Calculated properties

Task: estimate the PBE+D3(BJ) result for the (100) surface of GeSiN2O (P21) (4.8 Å film) (remark: doubtful: it includes the strain energy of another functional's geometry).
Answer: surface formation energy 1.78 J/m2

When Si3N4 (phase not stated) is measured, the mean surface energy is 1.8 J/m² (clean powder).
Q: What does PBE+D3(BJ) give for the (0001) surface of beta-Si3N4 (P63/m) (7.3 Å film) (remark: doubtful: it includes the strain energy of another functional's geometry)?
A: The surface formation energy is 3.17 J/m2.